amorphous InGaZnO₄ generated with a cooling rate of 270 K/ps, In atom (neighbours O at 2.03, 2.05, 2.21, 2.25 and 2.31 Å; nearest metal Ga at 2.88 Å; 2.4 Å from the defect) at an O vacancy (charge +2; the missing O was bonded to 2 In and 2 Zn; nearest metals In at 2.2 Å, In at 2.4 Å, Zn at 2.7 Å, Zn at 2.9 Å and Zn at 3.1 Å); LAK ΔSCF on r2SCAN geometries (remark: not checked against measurements; a learned potential made the glass; without the cell's charged background, about 0.2 eV higher per unit of positive charge); indium 3d core-level binding energy minus its mean value in the film without defects: 0.61 eV